At the r²SCAN level, CaRuO4 [P-1] shows a calculated min. direct gap of 0.86 eV.
According to HSE06, cubic GeTe [Fm-3m, #225] has a calculated min. direct gap of 0.44 eV, a calculated SOC-corrected band gap of 0.30 eV, a ρ of 6.30 g/cm³ and a ΔE vs. competing phases of 55 meV/atom. Measurements on it find a density of 6.14 g/cm³ (halite). Measurements on GeTe (amorphous) find an optical gap of 0.7 eV (298 K, Tauc extrapolation, optical absorption).